{"compound": "PbAs2S4", "space_group": "No. 62", "system": "under an applied pressure of 4 GPa", "method": "LDA", "calculated lowest direct band-gap energy E_dir [eV]": 0.767}
{"compound": "WNbS4", "space_group": "No. 187", "system": "lattice parameters set to WReS4 values", "method": "PBEsol", "density of states within about 0.2 eV of the Fermi energy [states/eV per atom]": 0.408}